Simulation summary

Si3N4, primary Si recoil, β-Si3N4 lattice, 4 N nearest neighbours, 182-atom supercell, 0 K, displacement direction [-0.54 0.06 0.49 -1], 34° from the closest bond direction, line passing 0.3 Å from the Si atom 3.0 Å ahead / r2SCAN molecular dynamics / peak kinetic energy of the most energetic secondary recoil for a primary recoil of 42.8 eV: 8.3 eV / peak kinetic energy of the most energetic secondary recoil for a primary recoil of 51.4 eV: 9.3 eV / peak kinetic energy of the most energetic secondary recoil for a primary recoil of 56.3 eV: 9.9 eV / peak kinetic energy of the most energetic secondary recoil for a primary recoil of 61.6 eV: 11.1 eV / peak kinetic energy of the most energetic secondary recoil for a primary recoil of 67.5 eV: 12.8 eV / peak kinetic energy of the most energetic secondary recoil for a primary recoil of 74 eV: 14.8 eV
InP (F-43m, #216), primary P recoil, 4 In nearest neighbours, 144-atom supercell at 0 K, initial velocity ~3° from [110] and 33° from the vector to one of those neighbours, aimed to pass 0.2 Å from the P atom 4.2 Å ahead / r2SCAN molecular dynamics (remark: may be off, as a trajectory didn't conserve energy well) / peak kinetic energy of the most energetic secondary recoil for a primary recoil of 15.7 eV: 2.4 eV
BN (F-43m, #216), primary N recoil, PKA bonded to 4 B, 184-atom supercell, T = 0 K, recoil about 3° off [-1-1-1] and 3° from the direction to a bonded neighbor, impact parameter 0.1 Å with the B atom 1.6 Å ahead / r2SCAN molecular dynamics / peak kinetic energy of the most energetic secondary recoil for a primary recoil of 32.6 eV: 19.3 eV / peak kinetic energy of the most energetic secondary recoil for a primary recoil of 35.7 eV: 21.8 eV / peak kinetic energy of the most energetic secondary recoil for a primary recoil of 42.8 eV: 27.4 eV / peak kinetic energy of the most energetic secondary recoil for a primary recoil of 51.4 eV: 34.4 eV / peak kinetic energy of the most energetic secondary recoil for a primary recoil of 61.6 eV: 42.8 eV / peak kinetic energy of the most energetic secondary recoil for a primary recoil of 74 eV: 53.3 eV
InGaZnO4, recoiling O atom, layered, Ga/Zn-ordered structure, axes b < a < c, bonded to 3 In and 1 Zn, 182-atom cell at 0 K, kicked along [0.04 1 0.49], 31° from pointing at a bonded neighbour, on a line that passes 1.1 Å from the O atom 2.6 Å ahead / r2SCAN molecular dynamics / peak kinetic energy of the most energetic secondary recoil for a primary recoil of 11.9 eV: 1.6 eV / peak kinetic energy of the most energetic secondary recoil for a primary recoil of 17.2 eV: 2.2 eV